Simulation summary

With r²SCAN with semicore states, we obtain for an In atom (bonded to 5 O at 2.07 to 2.22 Å) in amorphous oxide of In and Zn in the atomic ratio 2:1 (pristine, quenched model 5) (remark: such values missed their lab check, which had only other elements; a learned potential made the glass; the sign means little, as η is near 1) a quadrupole coupling C_Q of ¹¹⁵In of -105 MHz. Calculations on an In atom (bonded to 6 O; 3.90 Å from the defect) at an O vacancy (charge 0; the missing O was bonded to 1 In and 2 Ga; nearest metals Ga at 1.5 Å, In at 2.1 Å, Ga at 2.1 Å, In at 3.0 Å and In at 3.5 Å) in amorphous oxide of In and Ga in the atomic ratio 2:1 with r2SCAN (remark: such values missed their lab check, which had only other elements; a learned potential made the glass) yield a quadrupole coupling C_Q of ¹¹⁵In of -121 MHz and a field-gradient asymmetry η of 0.30. Calculations on an In atom (bonded to 5 O; 3.90 Å from the defect) at an O vacancy holding one H (charge +1; as H on metal; the missing O was bonded to 2 In and 2 Zn; nearest metals Zn at 1.9 Å, In at 2.2 Å, In at 2.3 Å, Zn at 2.7 Å and In at 3.8 Å) in amorphous oxide of In and Zn in the atomic ratio 5:1 with HSE06 on r²SCAN geometries (remark: such values missed their lab check, which had only other elements; a learned potential made the glass) yield a quadrupole coupling C_Q of ¹¹⁵In of 262 MHz.